First-principles data

Within HSE06, Sc2RuNi (space group P4/mmm) (remark: doubtful) is found to have an average Fermi velocity of 5.201 10⁵ m/s. Within HISS, SrMn2Sb2 (space group P-3m1) (+1% biaxial strain in the (0001) plane) (remark: not the ground state; doubtful: it relaxed to a cell whose proportions differ from the given one's by over 8%) is found to have a volume per atom of 30.1 A^3/atom.